anatase-type TiO$_2$ with a clean exposed (101) plane, ordered monolayer of the phosphonic acid C6H6F9O3P (R-PO(OH)2 → RPO3H* + H*, R = 1H,1H,2H,2H-perfluorohexyl, H* on a surface anion), 3.45 molecules per nm², 2 per cell | optB88-vdW on rev-vdW-DF2 geometries (remark: this kind of calculation missed its lab check; such changes were mostly too negative) | WF shift vs. uncoated substrate (flat-band vacuum-level step) 0.46 eV
ordered Hf$_{0.5}$Zr$_{0.5}$O$_2$ (No. 7), N$_{\mathrm{i}}$ center, net spin 1 μB at charge 0 and 0 μB at charge -1 | r²SCAN (remark: such values missed their lab check) | Franck–Condon shift d$_{FC}$ in charge state 0, from the geometry of charge state -1 1.53 eV | Franck–Condon shift d$_{FC}$ in charge state -1, from the geometry of charge state 0 1.59 eV
an extra Na atom in amorphous Ru46W28N26, relaxed from the largest voids, mean over sites | r²SCAN (remark: a learned potential made the glass) | net Bader charge on Na at the saddle point of the lowest-barrier jump 0.79 e | volume enclosed by the zero-flux surfaces around Na at the lowest-barrier hop's saddle point 6.7 Å^3 | Na magmom at the transition state of the easiest hop 0 Bohr magnetons | minimum Na–neighbour separation at the saddle point of the most facile hop 2.15 Å
Al$_2$O$_3$-on-GaN heterostructure with (0001) substrate orientation, O atom (bonded to 3 Al at 1.72 to 1.87 Å; 3.0 Å from the defect's centre; 2.9 Å into the amorphous Al2O3 from the interface at the Ga face (0001) of GaN) at interstitial H (charge -1; 4.2 Å into the amorphous Al2O3 from the interface at the Ga face (0001) of GaN) in a stack | PBEsol ΔSCF on HSE06 geometries (remark: atoms' shifts narrowly missed their lab check; one small model of the interface; the glass has partly ordered) | ΔE$_B$(O 1s) referenced to the average line position inside the a-Al$_2$O$_3$ layer without the defect -1.08 eV | initial-state contribution to the O 1s core-level shift relative to the mean line position inside defect-free amorphous Al$_2$O$_3$ -1.06 eV | core-hole screening part of the oxygen 1s XPS peak shift from the mean position inside the defect-free amorphous Al$_2$O$_3$ layer -0.02 eV